Calculated properties

Sr$_{2}$PdCuAs$_{2}$ [Amm2] by BEEF-vdW => density of states within about 0.4 eV of the Fermi level 0.311 states/eV per atom
Zr$_{5}$NiSb$_{3}$ [P6$_{3}$/mcm] by optB86b-vdW => density of states within about 0.4 eV of the Fermi level 0.684 states/eV per atom
Ba3Bi4O12 [Im-3], neutral Bi interstitial, 38-atom cell by rev-vdW-DF2 => density of states within about 0.4 eV of the Fermi level 0.088 states/eV per atom
H-phase Ti$_{2}$AlN by rMS-RPBEl => density of states within about 0.4 eV of the Fermi level 0.429 states/eV per atom